Formula; Space group; System; Functional; Remark; Result
beta-gallium sesquioxide; -; (Li_i–In_Ga) defect complex, charge +1, on the Ga site with 6 O at 1.94 to 2.07 Å; r2SCAN; such values missed their lab check; "defect-induced change in the 1s binding energy of one oxygen atom 3.2 Å from the center of the defect (initial-state model, relative to the perfect crystal) 0.16 eV; defect-induced change in the 1s binding energy of one oxygen atom 3.3 Å from the center of the defect (initial-state model, relative to the perfect crystal) 0.22 eV; defect-induced change in the 1s binding energy of one oxygen atom 3.4 Å from the center of the defect (initial-state model, relative to the perfect crystal) 0.51 eV; defect-induced change in the 1s binding energy of one oxygen atom 3.8 Å from the center of the defect (initial-state model, relative to the perfect crystal) 0.53 eV; defect-induced change in the 1s binding energy of one oxygen atom 4.0 Å from the center of the defect (initial-state model, relative to the perfect crystal) 0.25 eV; defect-induced change in the 1s binding energy of one oxygen atom 4.5 Å from the center of the defect (initial-state model, relative to the perfect crystal) 0.36 eV"
tetragonal strontium titanium trioxide; I4/mcm; Mo_Ti center, charge +2; r2SCAN; such values missed their lab check; "initial-state O 1s core-level binding energy shift relative to the pristine crystal, averaged over 3 atoms at 1.9 Å from the defect center (lower value of 2 inequivalent site types at that distance) 0.62 eV; initial-state O 1s core-level binding energy shift relative to the pristine crystal, averaged over 3 atoms at 1.9 Å from the defect center (higher value of 2 inequivalent site types at that distance) 0.68 eV; O 1s ΔBE (initial state, defective minus perfect crystal, 2-atom average at 4.3 Å from the defect center) 0.09 eV"
magnesium monoxide (MgO); Fm-3m; (v_O–Li_Mg) defect complex, charge -1; r2SCAN; such values missed their lab check; "O 1s ΔBE (initial state, defective minus perfect crystal, 4-atom average at 2.4 Å from the defect center) -0.74 eV; defect-induced change in the 1s binding energy of one oxygen atom 3.2 Å from the center of the defect (initial-state model, relative to the perfect crystal) -0.72 eV"
monoclinic hafnium(IV) oxide; -; Ag_Hf center, charge +1; r2SCAN; such values missed their lab check; "initial-state O 1s core-level binding-energy shift relative to the perfect crystal (single atom 2.0 Å from the defect center, lower value of the 2 inequivalent sites at that distance) 1.48 eV; O 1s BE shift vs. defect-free bulk in the initial-state approximation (single atom 2.0 Å from the defect centre, higher-valued of 2 environments at this distance) 1.71 eV; initial-state O 1s core-level binding-energy shift relative to the perfect crystal (single atom 2.1 Å from the defect center, lower value of the 2 inequivalent sites at that distance) 0.93 eV; initial-state O 1s core-level binding energy shift relative to the pristine crystal, averaged over 2 atoms at 2.1 Å from the defect center (higher value of 2 inequivalent site types at that distance) 1.15 eV; defect-induced change in the 1s binding energy of one oxygen atom 2.2 Å from the center of the defect (initial-state model, relative to the perfect crystal) 0.81 eV; defect-induced change in the 1s binding energy of one oxygen atom 2.8 Å from the center of the defect (initial-state model, relative to the perfect crystal) -0.45 eV"
m-zirconium(IV) oxide; -; (Si_Zr–Hf_Zr) defect complex, charge 0; r2SCAN; such values missed their lab check; "defect-induced change in the 1s binding energy of one oxygen atom 0.8 Å from the center of the defect (initial-state model, relative to the perfect crystal) 0.52 eV; defect-induced change in the 1s binding energy of one oxygen atom 1.8 Å from the center of the defect (initial-state model, relative to the perfect crystal) -0.65 eV; defect-induced change in the 1s binding energy of one oxygen atom 2.5 Å from the center of the defect (initial-state model, relative to the perfect crystal) 0.43 eV; defect-induced change in the 1s binding energy of one oxygen atom 2.6 Å from the center of the defect (initial-state model, relative to the perfect crystal) -0.07 eV; defect-induced change in the 1s binding energy of one oxygen atom 2.7 Å from the center of the defect (initial-state model, relative to the perfect crystal) -0.01 eV; defect-induced change in the 1s binding energy of one oxygen atom 2.8 Å from the center of the defect (initial-state model, relative to the perfect crystal) 0.44 eV"
hexagonal La2O3; P-3m1; Al on La's site next to Ge on La's site, charge -1; r2SCAN; such values missed their lab check; "defect-induced change in the 1s binding energy of one oxygen atom 0.9 Å from the center of the defect (initial-state model, relative to the perfect crystal) 0.43 eV; defect-induced change in the 1s binding energy of one oxygen atom 2.1 Å from the center of the defect (initial-state model, relative to the perfect crystal) -0.27 eV; O 1s ΔBE (initial state, defective minus perfect crystal, 2-atom average at 2.5 Å from the defect center) 0.30 eV; O 1s ΔBE (initial state, defective minus perfect crystal, 2-atom average at 2.9 Å from the defect center) 0.01 eV; defect-induced change in the 1s binding energy of one oxygen atom 3.5 Å from the center of the defect (initial-state model, relative to the perfect crystal) -0.32 eV; defect-induced change in the 1s binding energy of one oxygen atom 3.6 Å from the center of the defect (initial-state model, relative to the perfect crystal) -0.26 eV"